Computed values

Within rigid-ion Morse (force field), tetragonal BaTiO3 (P4mm) (-0.75% biaxial strain in the (100) plane) (remark: doubtful) is found to have an energy relative to the unstrained structure of 0.963 meV atom⁻¹ and an avg. in-plane stress (+ = tension) of -1.623 GPa.
FeZn13 (C2/m, no. 12) (+0.8% isotropic strain within the (001) plane) was studied in PBEsol (remark: doubtful), where its energy relative to the unstrained structure equals 0.933 meV atom⁻¹.
O8Si3Sn (C2/m, no. 12) (-2% [010] uniaxial strain) was studied in PBEsol, where its energy relative to the unstrained structure equals 5.858 meV atom⁻¹ and its uniaxial stress (tension positive) equals -10.53 GPa.
Within SevenNet-0 (machine-learned potential), AgCu2Ni (P2, no. 3) (+3% isotropic strain within the (001) plane) is found to have an energy relative to the unstrained structure of 13.61 meV atom⁻¹ and an avg. in-plane stress (+ = tension) of 5.099 GPa.
alpha-cesium chloride (+1.5% isotropic strain within the (001) plane) was studied in PBE, where its energy relative to the unstrained structure equals 1.517 meV atom⁻¹ and its avg. in-plane stress (+ = tension) equals 0.518 GPa.
wurtzite GeSi (+3% isotropic strain within the (0001) plane) was studied in Tersoff (force field), where its energy relative to the unstrained structure equals 22.74 meV atom⁻¹ and its avg. in-plane stress (+ = tension) equals 5.444 GPa.
Within PBEsol, a two-dimensional crystal of SSb2Te2 (+1.5% in-plane biaxial strain) is found to have an energy relative to the unstrained structure of 3.311 meV atom⁻¹ and a mean in-plane 2D stress (positive = tensile) of 1.199 N/m.
Fe2PtNi5 (Pmm2) (+3% uniaxial strain along [001]) was studied in PET-OMat-S (machine-learned potential), where its energy relative to the unstrained structure equals 5.056 meV atom⁻¹ and its uniaxial stress (tension positive) equals 4.734 GPa.
GeN4Si2 (Pm, no. 6) ([010] axis strained by +1.5%, remaining dimensions unchanged) was studied in PBE (remark: doubtful), where its energy relative to the unstrained structure equals 3.527 meV atom⁻¹.
zinc-blende cadmium telluride ([001] axis strained by +3.6%, remaining dimensions unchanged) was studied in B3LYP+D3(BJ) (remark: doubtful: it includes the strain energy of another functional's geometry), where its energy relative to the unstrained structure equals 4.961 meV atom⁻¹.
CuZnSSe (P3m1) (-2% biaxial strain in the (10-10) plane) was studied in SevenNet-l3i5 (machine-learned potential), where its energy relative to the unstrained structure equals 4.346 meV atom⁻¹ and its avg. in-plane stress (+ = tension) equals -1.673 GPa.
Within MACE-MPA-0+D3(BJ) (machine-learned potential), LaNbO6Pb2 (Amm2, no. 38) (+0.75% isotropic strain within the (001) plane) is found to have an energy relative to the unstrained structure of 0.772 meV atom⁻¹ and an avg. in-plane stress (+ = tension) of 0.915 GPa.
Sn3GeSi2N8 (Pm) (-2.4% biaxial strain in the (001) plane) was studied in MACE-MPA-0 (machine-learned potential), where its energy relative to the unstrained structure equals 9.732 meV atom⁻¹ and its avg. in-plane stress (+ = tension) equals -4.872 GPa.
Within MACE-MPA-0 (machine-learned potential), As2In4PSb (Cm, no. 8) (-2.25% isotropic strain within the (001) plane) is found to have an energy relative to the unstrained structure of 6.659 meV atom⁻¹ and an avg. in-plane stress (+ = tension) of -1.575 GPa.
Within optB88-vdW, cadmium chloride (CdCl2) (R-3m, no. 166) (+1.5% shear deformation between [1-100] and [0001]) is found to have an energy relative to the unstrained structure of 0.128 meV atom⁻¹ and a τ_shear of 0.108 GPa.
BiPZn3 (Pmm2, no. 25) ((001)-plane biaxial strain: +2.4%, cell clamped out of plane) was studied in MACE-MPA-0 (machine-learned potential), where its energy relative to the unstrained structure equals 7.520 meV atom⁻¹ and its avg. in-plane stress (+ = tension) equals 2.054 GPa.
Within PET-OMat-S (machine-learned potential), CFe2In2Se (P4mm, no. 99) (+0.8% isotropic strain within the (001) plane) is found to have an energy relative to the unstrained structure of 1.108 meV atom⁻¹ and an avg. in-plane stress (+ = tension) of 1.171 GPa.
Co2NiSe4 (Fd-3m, no. 227) (-3% isotropic strain within the (001) plane) was studied in PET-OMat-S (machine-learned potential), where its energy relative to the unstrained structure equals 16.52 meV atom⁻¹ and its avg. in-plane stress (+ = tension) equals -5.551 GPa.
Within SevenNet-l3i5+D3(BJ) (machine-learned potential), Mo4SSe7 (P3m1) (+1.6% biaxial strain in the (0001) plane) is found to have an energy relative to the unstrained structure of 6.298 meV atom⁻¹ and an avg. in-plane stress (+ = tension) of 3.133 GPa.
scandium tantalate (ScTaO4) (P21, no. 4) ((100)-plane biaxial strain: +4.5%, cell clamped out of plane) was studied in SevenNet-0 (machine-learned potential), where its energy relative to the unstrained structure equals 52.93 meV atom⁻¹ and its avg. in-plane stress (+ = tension) equals 13.52 GPa.
Ba2O6TiZr (Fm-3m, no. 225) (-1.6% isotropic strain within the (110) plane) was studied in rigid-ion Morse (force field), where its energy relative to the unstrained structure equals 7.498 meV atom⁻¹ and its avg. in-plane stress (+ = tension) equals -5.606 GPa.
In4SSe3 (P3m1, no. 156) (-1% [1-100] uniaxial strain) was studied in MACE-MPA-0+D3(BJ) (machine-learned potential), where its energy relative to the unstrained structure equals 0.542 meV atom⁻¹ and its uniaxial stress (tension positive) equals -0.588 GPa.
Within vdW-DF-cx, t-selenium (+0.8% isotropic strain within the (10-10) plane) is found to have an energy relative to the unstrained structure of 0.620 meV atom⁻¹ and an avg. in-plane stress (+ = tension) of 0.547 GPa.
spinel CdCr2S4 (Fd-3m) (-0.5% biaxial strain in the (001) plane) was studied in PET-OMat-S (machine-learned potential), where its energy relative to the unstrained structure equals 0.244 meV atom⁻¹ and its avg. in-plane stress (+ = tension) equals -0.425 GPa.